Computed values

wurtzite GaN with Be on 12.5% of the cation sites and Ge on 12.5% of the cation sites, stress-free, one quasi-random Ga36Be6Ge6N48 cell by r2SCAN+rVV10 (remark: this method missed its lab check) -> ε∞,⊥ 5.35, ε∞,∥ 5.55
w-AlN with 25% of the cation sites occupied by Mg and 25% by Hf (dopants filling adjacent c-planes in sequence), stress-free, Al24Mg12Hf12N48 cell by DFT-LDA (remark: the same calculation in r2SCAN+rVV10 missed its lab check) -> ε∞,⊥ 5.52, ε∞,∥ 5.58